Computed values

- EuAg2Zn2 (I4/mmm), on the lattice of CaAg2Zn2: SevenNet-l3i5 (machine-learned potential) (remark: without LO-TO splitting) highest phonon wavenumber at q = 0 (without LO–TO splitting) 187 cm^-1